Formula  Space group  System  Method  Remark  Result  experimental value
hafnium molybdenum silicide Hf₅MoSi₄  P4/m, No. 83  -  DFT (r2SCAN)  -  mass per unit volume 10.61 g/cm3; E_hull (compound itself excluded from the hull) 7 meV per atom; cohesion energy 6.47 eV atom⁻¹; D(EF) 0.37 per eV per atom  -
Al₂TeSe₄  I4/m, No. 87  -  evGW0 from r2SCAN  -  evGW0 direct band gap 3.05 eV  -
CdInAsS  R3m, No. 160  -  hybrid DFT (HSE06)  -  calculated minimum direct band gap 0.87 eV; calculated E_gap with SO coupling 0.74 eV  -
ordered ZnTe₀.₅S₀.₅  Cm, No. 8  (010)-oriented surface  RPBE  -  adsorption energy of atomic hydrogen at the GGA-RPBE level 1.67 eV  -
NbIrTe₄ (niobium iridium tetratelluride)  P2/m, No. 10  (10-1)-oriented surface  r2SCAN+rVV10  perhaps lowered by a distortion  specific surface energy 0.27 J m⁻²  -
chalcopyrite cadmium germanium diphosphide  -  -  HSE06+D3  -  magnetic moment per atom 0.00 μB per atom  -
yttrium copper silicide YCuSi  P6₃/mmc, No. 194  -  DFT (r2SCAN)  -  Fermi velocity (RMS average) 3.62 10⁵ m/s; a-axis plasma energy ħω_p 3.16 eV; ωp,b 3.16 eV; ωp,c 2.12 eV  -
magnesium hafnium nitride MgHf₃N  Pm-3m, No. 221  -  r2SCANh  -  mass per unit volume 10.81 g/cm3; E_hull (compound itself excluded from the hull) 160 meV per atom  -
Bi3SbSe6  P21/m  -  r2SCAN+D4  -  bulk modulus B0 29 GPa  -
calcium magnesium fluoride CaMgF₄  P2₁/c, No. 14  -  DFT (r2SCAN)  -  mass per unit volume 3.15 g/cm3; E_hull (compound itself excluded from the hull) 25 meV per atom; cohesion energy 5.23 eV atom⁻¹  -
TlGaTe₂ (thallium gallium ditelluride)  I4/mcm, No. 140  (110)-oriented surface  DFT (r2SCAN)  may be polar  specific surface energy 0.46 J m⁻²  -
scandium zirconium nitride Sc₂Zr₃N₄  P-3m1, No. 164  (10-14)-oriented surface  DFT (r2SCAN)  -  E_vac − EF 2.76 eV  -
silver tin selenide Ag₃Sn₄Se₈  C2/m, No. 12  (100)-oriented surface  DFT (r2SCAN)  -  E_vac − EF 4.92 eV  -
DyAl2  Fd-3m  -  DFT (r2SCAN)  -  mass per unit volume 5.99 g/cm3; E_hull (compound itself excluded from the hull) -93 meV per atom; D(EF) 0.69 per eV per atom  density 5.965 g/cm³ (X-ray density)
copper aluminum tin selenide CuAlSnSe₄  I-4, No. 82  -  r2SCAN+rVV10  -  ΔEf -0.60 eV atom⁻¹  -
Th-Os-Pt compound Th₅OsPt₄  I4/m, No. 87  -  r2SCAN+rVV10  -  ΔEf -1.07 eV atom⁻¹  -
Ta-Zn-Al compound TaZnAl  Amm2, No. 38  (110)-oriented surface  DFT (r2SCAN)  -  specific surface energy 2.20 J m⁻²  -
perovskite LaPdO₃  -  -  r2SCAN+rVV10  -  mass per unit volume 7.56 g/cm3; E_hull (compound itself excluded from the hull) 33 meV per atom; cohesion energy 5.65 eV atom⁻¹; D(EF) 0.33 per eV per atom  -
Ag-Au-Zn compound Ag₅Au₄Zn₂  C2/m, No. 12  (112)-oriented surface  DFT (r2SCAN)  -  E_vac − EF 4.52 eV  -
RuSi₃₁B₁₆P₁₆  C2, No. 5  -  DFT (r2SCAN)  -  elastic shear modulus 103 GPa; Young modulus 244 GPa  -
Co-Ir compound CoIr₈  I4/mmm, No. 139  (100)-oriented surface  DFT (r2SCAN)  -  E_vac − EF 4.97 eV  -
scandium indium gallium oxide Sc₁₅In₃₂GaO₇₂  P3, No. 143  -  hybrid DFT (HSE06)  -  calculated E_gap with SO coupling 3.94 eV  -
spinel magnesium scandium selenide  -  (100)-oriented surface  r2SCAN+rVV10  may be polar  specific surface energy 0.84 J m⁻²  -
Rb-Au-Sn compound Rb₃AuSn₄  Pmmn, No. 59  -  hybrid DFT (HSE06)  -  calculated bandgap energy 0.96 eV  -
magnesium mercury cadmium selenide MgHg₂CdSe₄  I-42m, No. 121  -  HSE06 with spin-orbit coupling  -  calculated bandgap energy 1.01 eV  -
La-Pd-Cd compound La₂Pd₃Cd  Pnma, No. 62  -  DFT (r2SCAN)  -  elastic shear modulus 21 GPa; Young modulus 59 GPa  -
half-Heusler TiPtGe  F-43m, No. 216  (100)-oriented surface  DFT (r2SCAN)  -  CH₄ adsorption energy ΔE_ads in the molecular state from r2SCAN -0.15 eV  -
La-Cu-Ga compound LaCu₂Ga₂  P4/nmm, No. 129  -  r2SCAN+rVV10  -  volume per atom 18.1 Å³/atom  -
Na2AgGdBr6  P21/c  -  r2SCAN+rVV10  the magnetic order is undecided  magnetic moment per atom 0.70 μB per atom  -
titanium rhodium arsenide TiRhAs  Pnma, No. 62  -  DFT (LDA)  -  mass per unit volume 8.72 g/cm3; E_hull (compound itself excluded from the hull) -87 meV per atom; D(EF) 0.17 per eV per atom  -
magnesium nickel silicide MgNi₃Si₂  P6₃/mmc, No. 194  (0001)-oriented surface, spin-restricted  DFT (r2SCAN)  -  E_vac − EF 3.18 eV  -
Ca₂Mn₂As₂O  C2/m, No. 12  (111)-oriented surface  DFT (r2SCAN)  -  specific surface energy 0.61 J m⁻²  -